| compound | space group | system | method | result |
|---|---|---|---|---|
| W-Ir compound WIr | P4/nmm, #129 | - | MS1 | density of states within about 0.2 eV of the Fermi level 0.653 states/eV per atom |
| VPt | P4/mmm | +2% biaxial strain in the (001) plane | PBEsol | density of states within about 0.2 eV of the Fermi level 0.796 states/eV per atom; mean Fermi velocity 3.987 10⁵ m/s; energy relative to the unstrained cell 17.97 meV/atom; mean in-plane stress, positive in tension 9.372 GPa |
| Ru-Zn compound Ru3Zn | P-6m2, #187 | - | r2SCAN | density of states within about 0.2 eV of the Fermi level 0.558 states/eV per atom; mean Fermi velocity 5.241 10⁵ m/s |
| RuSn2 | I4/mcm | -0.8% biaxial strain in the (100) plane | optB88-vdW | density of states within about 0.2 eV of the Fermi level 0.663 states/eV per atom |
| Mn-Ga-Al compound MnGaAl | P42/mmc, #131 | - | WC | density of states within about 0.2 eV of the Fermi level 0.503 states/eV per atom; spin polarisation near the Fermi level -2.49 %; largest spin moment on one atom 1.381 μB |
| Ba2CaNbO6 (barium calcium niobium oxide) | C2/m, #12 | under uniaxial strain of -4.5% in the [100] direction, other dimensions fixed | HISS | density of states within about 0.2 eV of the Fermi level 0.567 states/eV per atom; energy relative to the unstrained cell 16.63 meV/atom; uniaxial stress, positive in tension -9.195 GPa |
| HfTaNbC2 (hafnium tantalum niobium carbide) | Imm2, #44 | biaxially strained by -1% in the (001) plane | HSE06 | density of states within about 0.2 eV of the Fermi level 0.219 states/eV per atom; energy relative to the unstrained cell 4.885 meV/atom; mean in-plane stress, positive in tension -5.829 GPa |
| Mn-Pd-Pb compound MnPd2Pb | Fm-3m, #225 | in the unit cell of MnPd2Sn | r2SCAN+rVV10 | density of states within about 0.2 eV of the Fermi level 0.384 states/eV per atom; mean Fermi velocity 8.118 10⁵ m/s; spin polarisation near the Fermi level -6.89 %; largest spin moment on one atom 4.264 μB |